Calculated properties

Formula	Symmetry	Case	Theory	Result
MoN	P31c	-	optB88-vdW	density of states within about 0.4 eV of the Fermi level 0.389 states/eV per atom
ZrSn3S7Se	Pm	sheet, 1 layer	GW (G0W0@PBE)	calculated smallest direct gap 2.268 eV